{"compound": "trigonal TaMoTe2Se2", "space_group": "#164", "method": "r²SCAN+rVV10", "volume [Å3/atom]": 23.9}
{"compound": "CrAlSi", "space_group": "P4/mmm", "method": "DFT (r2SCAN)", "shear modulus G [GPa]": 126, "elastic modulus (E) [GPa]": 300}
{"compound": "ringwoodite (Mg2SiO4)", "method": "DFT (PBE)", "magnetic moment [μB per atom]": 0.00}
{"compound": "cubic Cs2AgIrCl6", "space_group": "#225", "method": "r²SCAN+rVV10", "volume [Å3/atom]": 25.9}
{"compound": "cubic PbMnF6", "space_group": "#225", "method": "r²SCAN+U", "energy difference ΔE = E(AFM) − E(FM) with both states in the same structure [meV per magnetic atom]": -94.1, "Δ(E_AFM − E_FM) per +1% volumetric strain [meV per magnetic atom]": 7.55, "excess volume ΔV/V of the FM configuration over the antiparallel configuration [%]": 1.01, "ratio of local moment magnitudes in the ferromagnetic state to those in the antiferromagnetic state": 1.01, "fraction of the energy advantage of antiparallel over parallel spins lost on a 1% increase in volume [%]": 8.0, "E(FM) − E(AFM) with both orders on one fixed structure [meV per magnetic atom]": 94}
{"compound": "rutile NiF2", "space_group": "#136", "method": "r²SCAN+U", "mass density [g/cm³]": 4.80, "energy above the convex hull of competing phases [meV atom⁻¹]": -665, "experiment": "density = 4.7 g/cm³ (298 K)"}
{"compound": "orthorhombic U2OsB6", "space_group": "#55", "method": "DFT (r2SCAN)", "volume [Å3/atom]": 10.7}
{"compound": "rhombohedral Ga7Sb5Te3", "space_group": "#160", "method": "DFT (r2SCAN)", "E_form [eV/atom]": -0.28}
{"compound": "cubic Os2ZrSn", "space_group": "#225", "method": "DFT (r2SCAN)", "magnetic moment [μB per atom]": 0.00}
{"compound": "tetragonal RbV2S2F", "space_group": "#123", "method": "DFT (r2SCAN)", "maximum magnetic moment on an individual atom [Bohr magnetons]": 2.01, "saturation magnetization [T]": 0.00, "FM stabilisation energy against the most favourable competing order [meV per magnetic atom]": -378.8}
{"compound": "CuAu-ordered GaAlAs2", "space_group": "P-4m2", "method": "r²SCAN+rVV10", "mass density [g/cm³]": 4.53, "energy above the convex hull of competing phases [meV atom⁻¹]": 4, "E_coh [eV/atom]": 3.74}
{"compound": "monoclinic Nd2FeOs3B4", "space_group": "#5", "system": "spin-paired calculation", "method": "DFT (PBE)", "remark": "4f levels left out", "computed band gap E_g [eV]": 0.00}